RPA@r2SCAN run on rhombohedral PdCu (No. 166) finished: total energy with respect to the CsCl structure type = 26.38 meV atom⁻¹
MACE-MPA-0 (machine-learned potential) run on tetragonal BaZn (No. 123) finished: total energy with respect to the CsCl structure type = 0.00 meV atom⁻¹
MS0 run on rock-salt cesium iodide finished: total energy with respect to the CsCl structure type = -16.72 meV atom⁻¹
PET-OMat-S (machine-learned potential) run on cubic ruthenium monosilicide (No. 216) finished: total energy with respect to the CsCl structure type = 921.7 meV atom⁻¹